DFT (PBE) gives Mo(OH)3 [P1] a net magnetization of 0.00 μB/atom.
r2SCAN+rVV10 predicts that ScMnRh2 [Fm-3m] has a net magnetization of 1.11 μB/atom.
r2SCAN+rVV10 gives KIn4Cl5 [Immm] a net magnetization of 0.00 μB/atom.
r2SCAN+U+rVV10 predicts that Cs2NbVBr6 [P-3m1] has a net magnetization of 0.00 μB/atom.
r2SCAN+rVV10 gives CaIn2Te4 [I422] a net magnetization of 0.00 μB/atom.
DFT (PBE) gives ZrV2 [P63/mmc] a net magnetization of 0.00 μB/atom.
r2SCAN+rVV10 predicts that Tl2CaO4 [Fd-3m] has a net magnetization of 0.00 μB/atom.
HSE06 hybrid DFT predicts that Li4AlTaN4 [P2/m] has a net magnetization of 0.00 μB/atom.
DFT (PBE) predicts that CaO·H2O [Pnma] has a net magnetization of 0.00 μB/atom.
r2SCAN+rVV10 predicts that Na6BiH2Cl [R3] has a net magnetization of 0.00 μB/atom.
DFT (PBE) gives La6Y3Ni [Cmcm] a net magnetization of 0.00 μB/atom.
r2SCAN meta-GGA gives ScTa3BeC4 [P3m1] a net magnetization of 0.00 μB/atom.
r2SCAN meta-GGA gives ZrTiN2 [R-3m] a net magnetization of 0.00 μB/atom.
r2SCAN meta-GGA gives BaFe2O4 [C2/c] a net magnetization of 0.00 μB/atom.
DFT (PBEsol) gives ScTi2H4 [Fd-3m] a net magnetization of 0.14 μB/atom.
r2SCAN meta-GGA predicts that ZrPtZn [P63/mmc] has a net magnetization of 0.00 μB/atom.
r2SCAN meta-GGA predicts that KLiSiF6 [P312] has a net magnetization of 0.00 μB/atom.
r2SCAN+rVV10 predicts that HgIn2SeS3 [Imm2] has a net magnetization of 0.00 μB/atom.
r2SCAN+D4 predicts that SiIF3 [P21/m] has a net magnetization of 0.00 μB/atom.
r2SCAN meta-GGA predicts that YRh3Tl2 [C2/m] has a net magnetization of 0.00 μB/atom.
r2SCAN meta-GGA gives Mn3Co6Sn2As [I4/mmm] a net magnetization of 1.34 μB/atom.
r2SCAN+rVV10 predicts that RbScI3 [Pnma] (remark: the magnetic order is undecided) has a net magnetization of 0.20 μB/atom.
HSE06 hybrid DFT gives CoFe3O6 [R3] a net magnetization of 0.50 μB/atom.
r2SCAN meta-GGA predicts that CePdSn [Pnma] has a net magnetization of 0.00 μB/atom.
r2SCAN meta-GGA gives KNiS2 [I-42d] a net magnetization of 0.00 μB/atom.
r2SCAN+U predicts that Rb3CoCl5 [I4/mcm] (remark: the magnetic order is undecided) has a net magnetization of 0.33 μB/atom.
DFT (PBE) predicts that VO2 [Pnma] has a net magnetization of 0.33 μB/atom.
HSEsol gives RaBaTe2 [R-3m] a net magnetization of 0.00 μB/atom.
HSE06 hybrid DFT gives Li2SrSn [P63mc] a net magnetization of 0.00 μB/atom.
r2SCAN+rVV10 gives Ra2CdAs2 [Pnma] a net magnetization of 0.00 μB/atom.
DFT (PBE) predicts that Cd2AuGaO4 [P-3m1] has a net magnetization of 0.02 μB/atom.
r2SCAN meta-GGA predicts that stannite Cu2CdSnSe4 [I-42m] has a net magnetization of 0.00 μB/atom.